Computed values

We ran PBEsol on La4 S3 Sn1 (space group I4/mmm) and found that its θD^el is 283.5 K.
When Hg1 Mg2 S5 Zn2 (space group R3m) is calculated with PBEsol, the θD^el is 270.2 K.
We ran PBEsol on PtPdCd (space group C2/m) and found that its θD^el is 257.0 K.
When C1 Ge3 Si2 (space group I-4m2) is calculated with GFN1-xTB (tight binding), the θD^el is 390.2 K.